clean GaAs(110) slab, surface As atom (bonded to 3 Ga, and to Ti of the adsorbate; 0.2 Å below the adsorbate-free surface's top heavy atom) beside the adsorbed product of the step Ti(NMe2)4 → Ti(NMe2)3* + NMe2*, coverage 0.74 × 10¹⁴ cm⁻²
functional: r2SCAN on r2SCAN+rVV10 geometries
remark: the product may have lower forms
ground-state Bader charge of As: -0.88 e
As Bader charge (core-hole state, incl. hole charge): -0.88 e

CuAu-I ordered InGaAs2 [P-4m2], Te on As's site next to a vacancy of In, In and Ga in alternate (001) planes (the real alloy is mostly random), charge -2
functional: r²SCAN
average partial charge from Bader analysis of 2 arsenic atoms 4.3 Å away from the defect center: -0.70 e
average partial charge from Bader analysis of 2 gallium atoms 4.3 Å away from the defect center: 0.64 e
q_Bader(In) for one atom 4.9 Å from the defect center: 0.68 e
average partial charge from Bader analysis of 2 gallium atoms 5.0 Å away from the defect center: 0.64 e

AlAs, titanium at the aluminum position, charge +1, atom: As with 1 Ti at 2.47 Å and 3 Al at 2.49 to 2.50 Å, 2.5 Å from the defect
functional: r²SCAN
ground-state Bader charge of As: -1.74 e
Δq_Bader(As) relative to the pristine bulk: 0.25 e